Calculations on YSc3O6 in Ia-3 with r²SCAN yield a shear modulus of 79 GPa and a tensile modulus of 207 GPa.
Calculations on SrAu2Zn3 in P6/mmm with PBEsol yield a shear modulus of 32 GPa and a tensile modulus of 85 GPa.
Calculations on ZrFe4Si2 in Pnnm with r²SCAN yield a shear modulus of 75 GPa and a tensile modulus of 193 GPa.
Calculations on Y3CrC3 in Cmcm with PBEsol yield a shear modulus of 68 GPa and a tensile modulus of 172 GPa.